Calculated properties

With LDA, we obtain for Fe6Co3SiGe2 (space group C2/m) (remark: doubtful: it includes the strain energy of another functional's geometry) an alloy formation enthalpy from the P4/mmm parent compounds Fe2CoGe and Fe2CoSi of 7.125 meV per atom.